bare amorphous HfO2, reaction Hf(NMe2)4 → Hf(NMe2)3* + NMe2* (Hf(NMe2)4 = tetrakis(dimethylamido)hafnium) at a full inhibitor layer of butanethiol (bound by BuSH → C4H9S* + H*; 0.8 per nm²), 1.19 nm² cell by HSE06-D3(BJ)//r2SCAN+rVV10 (remark: not checked against measurements; an unconfirmed saddle; one patch of a glass that a learned potential made) → transition-state energy (relative to the separated reactants) -2.06 eV, activation barrier (from the adsorbed state) 1.27 eV, shift of the transition-state energy by the inhibitor (inhibited less uninhibited surface, each at its best site) 1.59 eV